First-principles data

DFT-r2SCAN gives Si5O(PO4)6 (No. 148) a valence-band hole effective mass within the ab plane of 7.8 mₑ and a c-axis hole effective mass of 5.3 mₑ.